{"formula": "Ga1 In1 O4 Zn1", "sg": "P2/m", "case": "complex formed by a missing In atom and a Ga-on-Zn antisite, Ga and Zn ordered in rows, charge -1, spin 1/2, on the In site with 6 O at a mean 2.19 Å, about Cs symmetry, nucleus: Ga with 5 O at 1.87 to 2.17 Å, 3.7 Å from the atom with the most spin, mean of 2 alike", "xc": "r2SCAN on HSE06 geometries", "nuclear quadrupole coupling constant (NQCC) of gallium-69 [MHz]": 9.00, "spin-up minus spin-down electron count in the atom's Voronoi cell [electrons]": -0.001}
{"formula": "Ga1 N1", "case": "Cu incorporated on the Ga sublattice, charge 0, spin 1, about Cs symmetry, nucleus: Ga with 4 N at 1.94 to 1.96 Å, 3.19 Å from the atom with the most spin, mean of 2 alike", "xc": "HSE06", "nuclear quadrupole coupling constant (NQCC) of gallium-69 [MHz]": 5.31, "nuclear quadrupole coupling asymmetry η": 0.70, "spin-up minus spin-down electron count in the atom's Voronoi cell [electrons]": 0.001, "net s-electron spin within the atom's projector augmented-wave sphere [electrons]": -0.002, "Np↑ − Np↓ in the atom's PAW sphere [electrons]": -0.002, "d-orbital spin population in the atom's PAW sphere [electrons]": 0.004}
{"formula": "monoclinic Ga2O3", "case": "P incorporated on the O sublattice, charge 0, spin 1/2, on the O site with 3 Ga at a mean 1.91 Å, about Cs symmetry, nucleus: Ga with 3 O at 1.83 to 1.84 Å and 1 P at 2.20 Å, 2.2 Å from the atom with the most spin", "xc": "PBEsol on HSE06 geometries", "remark": "this charge is never the stable one", "nuclear quadrupole coupling constant (NQCC) of gallium-69 [MHz]": 6.33, "spin-up minus spin-down electron count in the atom's Voronoi cell [electrons]": 0.011}
{"formula": "HfZrO4", "sg": "Pc", "case": "Ga on Hf's site, polar orthorhombic phase, Hf and Zr in alternate (001) planes, charge -2, spin 1/2, about C1 symmetry, nucleus: Ga with 3 O at 1.96 to 2.12 Å, part of the defect and with the most spin", "xc": "DD-PBE0 on HSE06 geometries", "remark": "this charge is never the stable one", "nuclear quadrupole coupling constant (NQCC) of gallium-69 [MHz]": 18.3, "spin-up minus spin-down electron count in the atom's Voronoi cell [electrons]": 0.485}